Calculations on CrTa₄NbB₆ (P2/m, no. 10) (in the CrTa₄NbC₆ lattice) with PBEsol yield a mean density of states in a window of roughly ±0.4 eV centred on EF of 0.266 states/eV per atom, a G_VRH of 199.2 GPa, a Hill Young's modulus EH of 500.4 GPa, a Voigt-Reuss-Hill Poisson ratio ν_VRH of 0.256, a longitudinal sound velocity vl (polycrystalline) of 7.065 km/s and a transverse elastic wave velocity in the polycrystal of 4.045 km/s.
With r2SCAN+D3(BJ), we obtain for V2MoWS8 (Pmm2) a mean density of states in a window of roughly ±0.4 eV centred on EF of 0.464 states/eV per atom.